DFT results

Within DFT-LDA, SnMoSe4 in P2/m (on the lattice of SnMoS4) is found to have a density of states within about 0.2 eV of the Fermi level of 0.502 states/eV per atom. Within LAK, SnSb in P4/mmm is found to have a density of states within about 0.2 eV of the Fermi level of 0.570 states/eV per atom. Within PET-MAD-S 1.6 (machine-learned potential), CdCs2H6Pb in Fm-3m (remark: without LO-TO splitting) is found to have a highest zone-center phonon frequency of 940 cm-1. CoK3O17Ti7 in Cm was studied in PBE+U, where its lattice constant a equals 15.76 Å, its lattice constant b equals 3.831 Å, its lattice constant c equals 12.08 Å and its β of the conventional cell equals 96.20 °.